Calculated properties

At the RPBE level, Si transport along the coincidence interface of Rh(111) with TaN(0001) of WC type, N-terminated (lattices matched 16:13 by surface cells, in-plane rotation 13.9°, TaN lattice strained to fit by 1.5% and 1.5%) (remark: the same calculation in r2SCAN missed its lab check; an idealized interface) shows an energy of the substitutional Si above the most stable state of Si there of 0.00 eV and an energy of the pair of substitutional Si and a vacancy on Rh sites above the most stable state of Si there of 0.07 eV.

At the RPBE level, Si diffusion along the Σ5 (310)[001] symmetric tilt grain boundary in fcc Rh (remark: the same calculation in r2SCAN missed its lab check) shows an energy of the substitutional Si above the most stable state of Si there of 0.01 eV, an energy of the pair of substitutional Si and a vacancy on Rh sites above the most stable state of Si there of 1.11 eV and an energy of the Si interstitial or interstitialcy above the most stable state of Si there of 0.00 eV.

At the PBEsol level, Si diffusion along the Σ5 (310)[001] symmetric tilt grain boundary in bcc W (remark: the same calculation in r2SCAN missed its lab check) shows an energy of the substitutional Si above the most stable state of Si there of 0.02 eV and an energy of the Si interstitial or interstitialcy above the most stable state of Si there of 0.00 eV.